tetragonal Ag3Li2 (No. 139) by DFT-PBE (remark: doubtful: it includes the strain energy of another functional's geometry) → ΔHf -0.2 eV/atom
rhombohedral Al5P3As2 (No. 160) by DFT-PBEsol → ΔHf -0.5 eV/atom
In2GaAlS6 (R3) by PBE+D3 → ΔHf -0.8 eV/atom
TaNbW2Al12 (Pmmm) by LAK (remark: doubtful: it includes the strain energy of another functional's geometry) → ΔHf -0.3 eV/atom
Zr3Si5C8 (P-4) by rSCAN → ΔHf -0.1 eV/atom
Ba2OCl2 (Cmmm) by DFT (r2SCAN) (remark: doubtful: it includes the strain energy of another functional's geometry) → ΔHf -2.7 eV/atom
tetragonal TaV4C5 (No. 139) by DFT (LDA) → ΔHf -0.5 eV/atom
tetragonal WHfO5 (No. 107) by RPBE (remark: doubtful: it includes the strain energy of another functional's geometry) → ΔHf -2.5 eV/atom
rhombohedral LuScSe3 (No. 167) by DFT-PBE → ΔHf -1.5 eV/atom
Ga3TeSeS, sheet by DFT (LDA) → ΔHf -0.5 eV/atom
rhombohedral Ni3RuSi4 (No. 146) by DFT-PBE → ΔHf -0.5 eV/atom
tetragonal TiHfPb2O6 (No. 99) by MACE-MPA-0+D3(BJ) (machine-learned potential) → ΔHf -2.6 eV/atom
TaNbCN (P4/mmm) by MACE-MPA-0 (machine-learned potential) → ΔHf -0.8 eV/atom
Sr2FeO3F (P4/nmm), spins ferromagnetic by DFT (r2SCAN) (remark: doubtful: it includes the strain energy of another functional's geometry) → ΔHf -2.9 eV/atom
trigonal Ti2S3Se (No. 156) by LAK (remark: doubtful: it includes the strain energy of another functional's geometry) → ΔHf -1.2 eV/atom
PbSnSeTe (R3m) by DFT (r2SCAN) (remark: doubtful: it includes the strain energy of another functional's geometry) → ΔHf -0.5 eV/atom
rhombohedral AuInAg6S4 (No. 148) by DFT-PBEsol → ΔHf 0.0 eV/atom
monoclinic AlGa2As3 (No. 8) by AM05 (remark: doubtful: it includes the strain energy of another functional's geometry) → ΔHf -0.3 eV/atom
rhombohedral TaHf6C7 (No. 166) by SevenNet-0 (machine-learned potential) → ΔHf -1.0 eV/atom
tetragonal Pt2CoFe (No. 119) by DFT (r2SCAN) (remark: doubtful: it includes the strain energy of another functional's geometry) → ΔHf -0.2 eV/atom
In2GaAlO6 (Cm) by WC → ΔHf -2.0 eV/atom
tetragonal ScNbO4 (scandium orthoniobate) (No. 115) by DFT-PBEsol (remark: doubtful: it includes the strain energy of another functional's geometry) → ΔHf -3.1 eV/atom
Pb2SeTe (R-3m) by DFT-PBEsol → ΔHf -0.5 eV/atom
orthorhombic SnGeSi2O8 (No. 35) by AM05 → ΔHf -2.0 eV/atom
tetragonal SnTiCaBaO6 (No. 82) by DFT-PBEsol → ΔHf -2.8 eV/atom
orthorhombic SnSi4C5 (No. 44) by AM05 (remark: doubtful: it includes the strain energy of another functional's geometry) → ΔHf 0.0 eV/atom
orthorhombic InScN2 (No. 33) by PET-MAD-S 1.6+D3(BJ) (machine-learned potential) → ΔHf -1.1 eV/atom
ZrNb5CN5 (P3m1) by DFT (LDA) (remark: doubtful: it includes the strain energy of another functional's geometry) → ΔHf -1.4 eV/atom
monoclinic MnMgTe2 (No. 8) by DFT-PBEsol → ΔHf -0.4 eV/atom
monoclinic Mo2Pt2SeTe7 (No. 6) by r2SCAN+rVV10 → ΔHf -0.3 eV/atom
TiSi3O8 (C2/m) by DFT (r2SCAN) (remark: doubtful: it includes the strain energy of another functional's geometry) → ΔHf -3.0 eV/atom
orthorhombic Hf3SrBa2O9 (No. 65) by MACE-MPA-0+D3(BJ) (machine-learned potential) → ΔHf -3.6 eV/atom